TaSi$_2$ (tantalum disilicide) [P6$_2$22], point defect P$_\text{i}$
functional: r2SCAN + defect scattering theory
remark: not checked against measurements
Tr(Δρ$_0$)/(3c) (c → 0): 60.2 μΩ cm per at.%
dρ_0,a/dc (c → 0): 73.0 μΩ cm per at.%
out-of-plane (c-axis) residual resistivity per at.%, dilute limit: 34.7 μΩ cm per at.%

O vacancy with 2 H added, near the interface between amorphous SiO$_2$ and the amorphous InGaZnO$_4$ beneath it (model 2), in the amorphous SiO$_2$, 1.8 Å away from interface 2
functional: DFT-HSE06
remark: one site in one model; one charge is only metastable; this method missed its lab check
defect level (+2/+1) above E$_V$ of a-InGaZnO$_4$: 4.36 eV
defect level (+2/0) above E$_V$ of a-InGaZnO$_4$: 2.96 eV

acetic acid adsorbed on bare Cu2O(111), coverage 0.81 per nm², intact
functional: r2SCAN+rVV10
E$_{def}$,surf: 0.46 eV
ΔE$_{def}$ of the adsorbate: 0.38 eV
interaction energy of the deformed adsorbate and surface: -2.44 eV
nonlocal dispersion contribution to the adsorption energy: -0.22 eV

AlSb (aluminum antimonide) [F-43m], sessile Lomer edge dislocation, Burgers vector 1/2⟨110⟩, line along ⟨110⟩, glide plane (001), core structure: 5/7 ring, dipole array with cores 22 Å apart
functional: DFT-r2SCAN
remark: not checked against measurements; the crystal between the cell's cores is strongly sheared
min. bond angle (Al core): 97 deg
maximum bond angle at the Al core: 133 deg
lower bound of the signed atomic volume change (Voronoi, vs. bulk) at the aluminum core: -10.5 %
upper limit of the per-atom Voronoi volume change with respect to the perfect crystal, Al core: 21.3 %

gas-phase ion-pair formation e⁻ + MoMeCl → MoCl⁺ + CH3⁻ + e⁻
functional: r2SCAN-D4//ωB97X-D3(BJ)
remark: not checked against measurements
thermodynamic energy threshold E$_{thr}$ at 0 K: 10.66 eV

beta-silicon nitride, point defect Pt$_\text{Si}$, spin magnetic moments of 1 and 0 μB in charge states -1 and -2, respectively
functional: DD-r2SCAN
remark: the spin is unsure
ΔQ in the one-dimensional configuration coordinate diagram (-1/-2): 3.21 amu^½ Å
ΔR$_{max}$ between charge states -1 and -2: 0.20 Å

bare Ru(0001), reaction [C11H19O2]* + Ru(tmm)(CO)3 → [C11H19O2]Ru(tmm)(CO)2* + CO (Ru(tmm)(CO)3 = tricarbonyl(trimethylenemethane)ruthenium) at a full inhibitor layer of 2,2,6,6-tetramethyl-3,5-heptanedione (enol) (bound by Hthd → C11H19O2* + ½ H2; 1.9 per nm²), 1.57 nm² cell, gas at 10 Pa
functional: transition-state theory on rev-vdW-DF2//r2SCAN+rVV10
remark: not checked against measurements; an unconfirmed saddle; with estimated vibrations
log10 of the surface reaction rate constant relative to the adsorbed state, k in s⁻¹, T = 250 °C: -6.4

gas-phase reaction GaMe3 → GaMe2 + Me
functional: a collision-limit estimate on r2SCAN-D4//PBE0-D3(BJ)
remark: not checked against measurements
common logarithm of an upper bound on the high-pressure-limit rate constant in s⁻¹ at 200 °C: -14.1
common logarithm of an upper bound on the high-pressure-limit rate constant in s⁻¹ at 300 °C: -8.4
common logarithm of an upper bound on the high-pressure-limit rate constant in s⁻¹ at 400 °C: -4.5